DFT results

[r2SCAN ΔSCF] amorphous oxide with a metal composition of In:Ga:Zn = 2:3:1, Zn atom (neighbours O at 1.85, 1.92, 1.99 and 2.11 Å; nearest metal Zn at 2.72 Å), defect-free, melt-quenched sample 6 (remark: not checked against measurements; a learned potential made the glass): core-electron binding energy shift ΔCEBE of Zn 2p from the Zn mean in the defect-free film = -0.04 eV
[DFT-HSE06] ZnTe [F-43m], Sb on Zn's site, charge +1 (remark: from a small supercell, whose images affect the defect strongly): onsite force constant Φii of the antimony atom along any direction = 6.8 eV/Å²
[DFT (LDA)] Sc-doped m-Hf0.5Zr0.5O2 (P21/c), 12.5 cat% Sc, with 3.12% compensating O vacancies, Hf14Zr14Sc4O62 SQS supercell, one configuration, matched to the polar phase's (111) plane at +2% biaxial strain, own lowest-energy orientation (remark: not checked against measurements; the polar phase is strongly distorted): energy above the polar Pca2_1 film = 14.7 meV per formula unit
[rev-vdW-DF2] dissociation of adsorbed Al(CH3)F2 into adsorbed Al(CH3)F and F on the Al/Ru-terminated RuAl(110) surface (remark: this method missed its lab check; the top lies below the separated reactants or products): activation energy from the adsorbed reactant = 0.50 eV, transition-state energy relative to the gas-phase reactant = -1.19 eV